{"compound": "reaction MoH2Cp2* → MoH2(cyclo[CCHCHCHCH])(Cp)* + H* on Mo(110) precovered with 4.6 NH per nm²", "system": "1.75 nm² cell", "method": "harmonic transition-state theory on optB88-vdW//rev-vdW-DF2", "remark": "the same calculation in rev-vdW-DF2 missed its lab check on clean surfaces' barriers; may be too fast, as any rise to the separated fragments isn't counted", "log10 of the forward rate constant in s⁻¹ (200 °C)": 2.1, "log10 of the forward rate constant in s⁻¹ (300 °C)": 4.1, "log10 of the forward rate constant in s⁻¹ (400 °C)": 5.5, "log10 of the reaction probability per collision from the gas (300 °C, if the layer doesn't block it)": 0.0}
{"compound": "the reaction Co(CH3CH(CH2)NC(CH3)NCH(CH3)CH3)* → Co* + CH3CH(CH2)NC(CH3)NCH(CH3)CH3* on Al/Co-terminated CoAl(110)", "method": "harmonic transition-state theory on RPBE//rev-vdW-DF2", "remark": "the program warned about an electronic state; the barrier may be far too high, as the path may not begin at the reactant's lowest pose; DFT didn't follow the whole path", "log10 of the forward rate constant in s⁻¹ (200 °C)": 0.5, "log10 of the forward rate constant in s⁻¹ (300 °C)": 2.6, "log10 of the forward rate constant in s⁻¹ (400 °C)": 4.2}